Calculated properties

When an O atom (neighbours Ga at 1.89 Å (which has 4 O), Ga at 2.02 Å (5 O), In at 2.14 Å (5 O), In at 2.57 Å (5 O), In at 2.60 Å (6 O); 2.68 Å from the defect) at an O vacancy holding one H (charge -1; as H on metal; the missing O was bonded to 4 In; nearest metals In at 2.0 Å, In at 2.1 Å, In at 2.2 Å, In at 2.8 Å and Ga at 3.3 Å) in amorphous indium-gallium oxide (1:2 In:Ga) is calculated with r2SCAN (remark: such values missed their lab check; a learned potential made the glass; metals trap two of the electrons, and in HSE06 such forms are almost never as stable as charge +1), the ¹⁷O NMR quadrupolar coupling parameter C_Q is 2.73 MHz and the electric field gradient asymmetry parameter is 0.40.
We ran r2SCAN on F on O's site in amorphous In-Ga oxide (In:Ga = 1:1) (at an O site originally bonded to Ga at 1.83 Å, In at 2.11 Å, In at 2.16 Å, Fermi level at the conduction band minimum, against ½F2 and ½O2) (remark: a learned potential made the glass; not checked against measurements; one site in one model) and found that its energy of formation for charge state +1 is -0.72 eV.
We ran rev-vdW-DF2 on CHOH* on Co/Si-terminated CoSi$_2$(110) and found that its shortest interfacial C–Si bond, adsorbate C to surface Si is 1.97 Å, its intra-adsorbate C–H bond length is 1.10 Å, its intra-adsorbate C–O bond length is 1.39 Å and its intra-adsorbate O–H bond length is 0.98 Å.
We ran ωB97M-V//ωB97X-D3(BJ) on the bimolecular gas-phase abstraction step SiCl$_3$ + WF$_6$ → SiCl$_3$F + WF$_5$ (remark: this method missed its lab check on transition metals' reaction enthalpies; strong spin-orbit coupling is left out) and found that its heat of reaction ΔH at 298 K is -158.9 kJ/mol, its Gibbs free energy of the products relative to the reactants at 100 °C and 1 bar is -171.2 kJ/mol, its Gibbs free energy of the products relative to the reactants at 200 °C and 1 bar is -174.0 kJ/mol, its Gibbs free energy of the products relative to the reactants at 300 °C and 1 bar is -176.8 kJ/mol and its Gibbs free energy of the products relative to the reactants at 400 °C and 1 bar is -179.4 kJ/mol.
We ran HSE06 on substitutional N at the O site in low-density amorphous InGaZnO$_4$ (ρ = 5.24 g/cm³) (at an O site originally bonded to Zn at 2.02 Å, Zn at 2.04 Å, In at 2.22 Å, In at 2.23 Å, Fermi level at the conduction band minimum, against ½N2 and ½O2) (remark: a learned potential made the glass; not checked against measurements, and a related check on crystals missed; one site in one model; includes a lasting rearrangement of the glass) and found that its energy of formation for charge state +1 is 5.73 eV.
We ran r2SCAN+rVV10 on the tetragonal (P42/nmc) phase of ZrO$_2$ doped with Cr on 12.5% of cation sites, with 3.12% of the O sites vacant for charge compensation (stress-free, one quasi-random Zr28Cr4O62 cell) (remark: the tetragonal cell is distorted, and is tetragonal only on average) and found that its average Bader charge of Cr is 1.86 e, its average Bader charge of Zr is 2.68 e and its average Bader charge of O is -1.33 e.
We ran HSE06 on r2SCAN geometries on an H atom (neighbours Ga at 1.60 Å (which has 3 O), In at 2.18 Å (4 O); nearest O at 2.56 and 2.65 Å) at an O vacancy holding one H (charge +1; as H on metal; the missing O was bonded to 2 In and 1 Ga; nearest metals Ga at 1.8 Å, In at 2.2 Å, In at 2.4 Å, Ga at 3.4 Å and Zn at 3.5 Å) in amorphous phase of In-Ga-Zn-O with 3:1:2 cation stoichiometry (remark: such values missed their lab check, which had only other elements; a learned potential made the glass) and found that its electric quadrupole coupling constant C_Q of the ²H nucleus is 0.074 MHz and its electric field gradient asymmetry parameter is 0.23.
We ran HSE06 on r2SCAN geometries on an O atom (bonded to 2 In, 1 Ga and 1 Zn; 3.39 Å from the defect) at interstitial H (charge -1; as a hydroxyl; nearest metals Zn at 2.4 Å, In at 2.6 Å, In at 2.7 Å, In at 2.7 Å and In at 2.8 Å) in amorphous phase of In-Ga-Zn-O with 5:1:3 cation stoichiometry (remark: such values missed their lab check; a learned potential made the glass; it may ionize in a larger cell; metals trap two of the electrons, and in HSE06 such forms are almost never as stable as charge +1) and found that its ¹⁷O NMR quadrupolar coupling parameter C_Q is 0.72 MHz.
When the aqueous oxidation of the Si-Si bond of SiH2(OH)-SiH2CH3 (a cluster model of carbon-doped silicon) by peracetic acid (3 further explicit waters, etchant at 1 mol/L, multistep oxidation) is calculated with PBE0-D3(BJ)/SMD//B3LYP-D4 (remark: this method missed its lab check; in ωB97M-V/SMD it lies below a neighboring minimum, so is no barrier from that side), the G$_{rel}$ of the 1st TS (Si–O formation with 2-fold H transfer, 25 °C, separated reactants as reference) is 66.5 kJ/mol and the free energy at 25 °C of the second activated complex (2 hydrogen transfers) relative to the sum of the individual reactant free energies is 66.0 kJ/mol.
When interstitial Co in 4H-SiC (P63mc) (in its lowest form at each charge) is calculated with HSE06 (remark: not checked against measurements), the (+/−) CTL above the VBM is 2.01 eV, the pressure derivative of the (+1/-1) level position above the valence-band maximum is -1 meV/GPa and the pressure derivative of the (+1/-1) level depth below the conduction-band minimum is 3 meV/GPa.
We ran r2SCAN on an O atom (bonded to 3 Ga; 3.41 Å from the defect) at interstitial H (charge -1; as a hydroxyl; nearest metals Ga at 2.4 Å, Ga at 2.4 Å, Ga at 2.5 Å, In at 2.7 Å and In at 2.9 Å) in amorphous phase of In-Ga-Zn-O with 1:4:1 cation stoichiometry (remark: not checked against measurements; a learned potential made the glass; metals trap two of the electrons, and in HSE06 such forms are almost never as stable as charge +1; includes a lasting rearrangement of the glass; without the cell's charged background, about 0.2 eV higher per unit of positive charge; with the core hole its sign may differ) and found that its O 1s binding energy shift in the initial-state approximation, relative to the O mean in the pristine film is -0.28 eV and its initial-state chemical shift of the O 1s XPS binding energy from the same atom's defect-free value is -0.34 eV.
When gaseous SbO(OH) (name: hydroxooxoantimony) is calculated with ωB97X-D3(BJ), the Hirshfeld atomic charge of Sb is 0.63 e, the Hirshfeld charge of the lone O atom attached to the central Sb atom is -0.46 e and the Hirshfeld partial charge of the OH fragment is -0.18 e.
When the reaction Si-C + H2O → Si-OH + H-C of one molecule with one Si-C bond in a-SiBCN (8 at.% H, Si$_{28}$B$_{24}$N$_{54}$C$_8$H$_{10}$ supercell) (at one 1.82 Å bond picked for a low transition state, with the attacked Si bonded to 3 N and 1 C, and the leaving C to 1 B and 2 Si at angles of 106° and 133° to the bond, with the molecule beside it, before it reacts) is calculated with r2SCAN+rVV10 (remark: the glass is a bond-switching model; other bonds change too), the q$_{Bader}$(attacked Si) is 3.04 e, the QTAIM charge of the leaving C atom is -2.58 e, the Bader charge of the molecule-derived O is -1.28 e and the net atomic charge of the transferred H from Bader analysis is 0.62 e.
We ran r2SCAN+rVV10 in VASP on pseudomorphic Zr on Mg(0001) (remark: this method missed its lab check on wetting) and found that its monolayer binding energy per adatom, relative to atoms in vacuum, for the first ML (> 0 if bound) is 5.16 eV and its energy of the substrate-capped first monolayer relative to the uncapped overlayer, per film atom is -0.46 eV.
When an In atom (bonded to 6 O; 3.91 Å from the defect) at an O vacancy (charge 0; the missing O was bonded to 3 Ga; nearest metals Ga at 1.5 Å, Ga at 1.6 Å, Ga at 2.2 Å, Ga at 3.5 Å and Ga at 3.9 Å) in amorphous In-Ga oxide (In:Ga = 1:5) is calculated with r2SCAN (remark: not checked against measurements; a learned potential made the glass; with the core hole its sign may differ), the In 1s binding energy shift in the initial-state approximation, relative to the In mean in the pristine film is -0.32 eV and the initial-state chemical shift of the In 1s XPS binding energy from the same atom's defect-free value is -0.01 eV.
We ran r2SCAN+rVV10//rev-vdW-DF2 on the decomposition of surface-bound SiH$_2$OH to surface-bound SiH$_2$ and OH on silicon-terminated tetragonal WSi$_2$(112) (remark: the same calculation in rev-vdW-DF2 missed its lab check) and found that its barrier height from the adsorbed reactant to the transition state is 0.12 eV.
We ran PBEsol on rescaled r2SCAN geometries on a substrate-free layer, 0.59 nm thick, parallel to the (001) plane of niobium arsenide (I4$_1$md, No. 109) (4 atomic layers, unlike faces with the top one Nb-terminated, with 8.3 F atoms/nm² adsorbed in an ordered layer on the top face, 300 K, current along the less conductive in-plane <100> axis) (remark: not checked against measurements; functionals differ widely on its moments) and found that its ballistic-limit G/W (chemical potential shift Δμ = -0.2 eV) is 2.58 G₀/nm, its ballistic-limit G/W (chemical potential shift Δμ = -0.1 eV) is 2.06 G₀/nm, its ballistic-limit G/W (chemical potential shift Δμ = +0.1 eV) is 2.53 G₀/nm and its ballistic-limit G/W (chemical potential shift Δμ = +0.2 eV) is 2.39 G₀/nm.
When gaseous Si(NMe2)(OMe)⁺ (doublet, cation of: (dimethylamido)(methoxo)silicon) is calculated with ωB97X-D3(BJ), the Hirshfeld atomic charge of Si is 0.69 e, the Hirshfeld charge of the dimethylamido group is 0.23 e, the Hirshfeld partial charge on the methoxido ligand is 0.08 e, the Hirshfeld spin on Si is 0.75, the Hirshfeld spin density on the NMe2 ligand is 0.11 and the methoxido ligand spin population from Hirshfeld analysis is 0.14.
When I$_{\mathrm{Si}}$ in beta-molybdenum disilicide is calculated with DD-RSH-CAM (remark: a charge may not be stable; a further charge may be stable; this method missed its lab check), the most positive thermodynamically stable charge state is 3 e and the lowest charge state that is stable is -1 e.
When an O atom (bonded to 2 Ga and 1 Zn; to 2 In, 1 Ga and 1 Zn without the defect; 3.60 Å from the defect) at an O vacancy holding one H (charge -1; as H on metal; the missing O was bonded to 2 In and 1 Ga; nearest metals In at 1.9 Å, Ga at 2.1 Å, In at 2.3 Å, Zn at 2.7 Å and Zn at 3.2 Å) in amorphous phase of In-Ga-Zn-O with 2:1:1 cation stoichiometry is calculated with r2SCAN (remark: such values missed their lab check; a learned potential made the glass; it may ionize in a larger cell; metals trap two of the electrons, and in HSE06 such forms are almost never as stable as charge +1; the sign means little, as η is near 1), the ¹⁷O NMR quadrupolar coupling parameter C_Q is 3.76 MHz and the electric field gradient asymmetry parameter is 0.91.
We ran r2SCAN with HSE06 band edges on interstitial Ta in rutile SnO2 (P42/mnm) (remark: a lower state may be missing; an unsure finite-size correction) and found that its zero-phonon line energy E$_{ZPL}$ for capture of a hole by the defect with charge +3 is 1.94 eV, its reorganisation energy λ for hole capture by a centre of charge +3 is 0.79 eV, its average vibrational quantum for hole capture by a center of charge +3 is 58 meV, its lower limit of the Huang-Rhys parameter for hole capture at q = +3 is 13.6, its ΔE$_b$ (classical, nonradiative hole capture, q = +3) is 0.42 eV and its emission linewidth at 300 K for hole capture by the +3 charge state is 0.56 eV.
We ran r2SCAN+rVV10 on an O atom (bonded to 2 Si of the surface) of reacted NO (split into N (on Ni and Si) and O (on Si)) on pristine NiSi(010) in the Pnma setting with b as the smallest lattice parameter (coverage 0.89 per nm²) (remark: the thin slab distorts; the surface is metastable, as it has a lower form; other products may be lower) and found that its length of the shortest bond from oxygen to surface silicon is 1.69 Å, its d$_{max}$(O–Si) to the surface is 1.70 Å and its height above the topmost non-hydrogen atom of the adsorbate-free surface is 1.2 Å.
We ran r2SCAN+rVV10 on a Cl atom (bonded to Si of the surface) of reacted HCl (split into Cl (on Si) and H (on N)) on bare β-Si3N4(0001) (coverage 0.67 per nm²) (remark: the surface is metastable, as it has a lower form; other products may be lower) and found that its Cl–Si bond length to the surface is 2.02 Å and its height above the topmost non-hydrogen atom of the adsorbate-free surface is 1.6 Å.
When lanthanum cobalt silicide (LaCoSi$_3$) (I4mm, No. 107) (r2SCAN structure) is calculated with r2SCAN, the ρ₀λ product along a (constant mean free path approximation) is 17.3 ×10⁻¹⁶ Ω m², the ρλ along the c axis at constant λ is 19.0 ×10⁻¹⁶ Ω m² and the ρλ product (constant mean free path, from the direction-averaged conductivity) is 17.8 ×10⁻¹⁶ Ω m².
We ran DD-r2SCAN on a vacancy of Si next to a vacancy of Si in diamond cubic Si (Fd-3m) (net spin 1 μB at charge +1 and 0 μB at charge 0) (remark: may be a broken-symmetry spin state; such barriers missed their lab check, and real ones can be far lower) and found that its classical barrier for hole capture at charge state 0 (configuration-coordinate diagram) is 0.06 eV and its ΔE$_b$ for h⁺ capture (Marcus), initial charge state 0 is 0.02 eV.
We ran rev-vdW-DF2 on SiH$_2$N(CH$_3$)$_2$ bound to the Si-terminated (210) face of HfSi (unit cell with b < c < a) and found that its Bader charge on the adsorbate (net) is -0.44 e, its ΔΦ (after minus before adsorption) at one adsorbate per 1.07 nm² is -0.74 eV and its upper end of the adsorbate's harmonic vibrational spectrum is 3019 cm⁻¹.
We ran r2SCAN on dinickel silicide (Pnma, No. 62) (remark: not checked against measurements) and found that its combined area of the spin-up and spin-down Fermi surfaces is 26.6 Å⁻², its mean Fermi velocity v$_F$ is 4.57 ×10⁵ m/s and its Fermi-level DOS per atom is 0.501 states/(eV atom).
We ran optB88-vdW//rev-vdW-DF2 on Ta(N(CH3)2)N adsorbed on N-terminated ε-TaN(10-11) (remark: the same calculation in rev-vdW-DF2 missed its lab check) and found that its formation energy (reference phases: Ta(s), CH$_4$(g), NH$_3$(g), H$_2$(g)) is -0.76 eV.
When Pd$_{\mathrm{Ge}}$ in zincblende Ge$_{0.5}$Si$_{0.5}$ is calculated with HSE06, the shortest Pd–Si separation, defect charge 0 is 2.31 Å, the displacement of Pd from the lattice site in charge state 0 is 0.25 Å, the shortest Pd–Si separation, defect charge -1 is 2.31 Å, the displacement of Pd from the lattice site in charge state -1 is 0.18 Å, the shortest Pd–Si separation, defect charge -2 is 2.27 Å and the displacement of Pd from the lattice site in charge state -2 is 0.08 Å.
When carbon occupying one selenium site in a single layer of 2H-WSe$_2$ in vacuum with both in-plane lattice constants expanded by 4% is calculated with rev-vdW-DF2, the most stable charge state for E$_F$ at midgap is 0.00 e.
We ran LDA on r2SCAN geometries on glide on (111) with slip vector 1/2[1-10] in titanium aluminide (P4/mmm, No. 123) (remark: not checked against measurements) and found that its γ$_{usf}$, relaxed parallel as well as perpendicular to the slip plane is 538 mJ/m².
When an O vacancy with added H near the interface of SiO2 on the polar faces of 4H-SiC (0.9 Å into the amorphous SiO2 from interface 1, the Si face, (0001), of 4H-SiC against SiO2) is calculated with r2SCAN (remark: one site in one model; one charge is only metastable; the passivant doesn't stay bonded at the defect; the same calculation in HSE06 missed its lab check), the (+3/+1) charge transition level above the VBM of 4H-SiC is -0.86 eV and the (+2/+1) charge transition level above the VBM of 4H-SiC is -2.09 eV.